First-principles data

formula	space group	case	functional	remark	result	observed
rutile FeF2	P42/mnm	+1% uniaxial strain along [001], other dimensions held	SevenNet-0 (machine-learned potential)	-	strain energy per atom 0.582 meV per atom; uniaxial stress (tension positive) 1.454 GPa	-
wurtzite InN	P6₃mc	-	PBE+D3	doubtful: it includes the strain energy of another functional's geometry	ΔEf 0.02 eV/atom	formation enthalpy -17 kJ/mol
NbZrCN	P4/mmm	-	AM05	-	near-Fermi-level density of states (DOS, window half-width ≈ 0.2 eV) 0.357 states/eV per atom; mean carrier speed at the Fermi energy 7.907 10⁵ m/s	-
fluorite-type YH₂	-	-	PBEsol	without LO-TO splitting	ω_max(Γ) 1120 cm-1	-